MnNiCa3O6 (R-3c), -1.2% (11-20) biaxial strain; TASK (remark: not the ground state); net magnetic moment: 0.45 μB/atom
SmTeF (P4/nmm); vdW-DF2; net magnetic moment: 1.76 μB/atom
NiFe7 (Cmmm); WC; net magnetic moment: 1.94 μB/atom
Fe5Co6Ga (Immm); HSE06 hybrid DFT; net magnetic moment: 2.08 μB/atom
Ni3Co4 (I4/mmm); r2SCAN meta-GGA; net magnetic moment: 1.38 μB/atom
Fe3N8 (R-3m), ↑↑↓ spin order; PBEsol+SOC; net magnetic moment: 0.10 μB/atom
MoCs2Br5I (I4mm), -1.5% (001) biaxial strain; DFT (PBEsol); net magnetic moment: 0.22 μB/atom
SnZn2Co4Fe (P4/mmm); DFT-LDA; net magnetic moment: 0.60 μB/atom
hcp Ni (P63/mmc), -3% biaxial strain in the (10-10) plane, other dimensions held; r2SCAN meta-GGA; net magnetic moment: 0.71 μB/atom; vs observed: unstrained Ni (Fm-3m): saturation moment per atom = 0.606 μB (at absolute zero)
Rh3Cr (Pm-3m), +2.4% [111] uniaxial strain; LAK; net magnetic moment: 0.44 μB/atom
VW3Se8 (P-6m2), -0.8% (10-10) biaxial strain; MS0; net magnetic moment: 0.08 μB/atom
Sn2Mn (P4/mmm); DFT (PBEsol) (remark: not the ground state); net magnetic moment: 1.01 μB/atom
Co2La2Mg (Cmmm), -1.2% [001] uniaxial strain; DFT (PBEsol); net magnetic moment: 0.27 μB/atom
CuS2C2O6F6 (P-1); rev-vdW-DF2; net magnetic moment: 0.06 μB/atom
PdCo2Fe5 (R3m); HSE06 hybrid DFT; net magnetic moment: 2.45 μB/atom
VAg2BaTeS2Se (P1); DFT (PBEsol); net magnetic moment: 0.12 μB/atom